First-principles data

* F on O's site in amorphous In-Ga oxide (In:Ga = 1:2), mean over sites: HISS (remark: a learned potential made the glass; not checked against measurements) Fermi level, counted upwards from the conduction band minimum, at which the ion takes two electrons and parts into a neutral O vacancy and a distant ion (charge +1) 0.13 eV